Cd8S2Se5Te in No. 6 by rev-vdW-DF2 => mean radius of the first coordination shell around the cadmium site 2.789 Å